{"compound": "a-InGaZnO₄ (low density, 5.53 g/cc)", "system": "Zn atom (bonded to 3 O; to 4 O without the defect; 3.77 Å from the defect) at interstitial H (charge -1; as a hydroxyl; nearest metals Ga at 2.4 Å, Ga at 2.5 Å, Zn at 2.5 Å, Zn at 2.7 Å and In at 2.9 Å)", "method": "r²SCAN", "remark": "such values missed their lab check; a learned potential made the glass; metals trap two of the electrons, and in HSE06 such forms are almost never as stable as charge +1; includes a lasting rearrangement of the glass", "⁶⁷Zn C_Q [MHz]": 43.2, "asymmetry parameter of the nuclear quadrupole interaction": 0.87}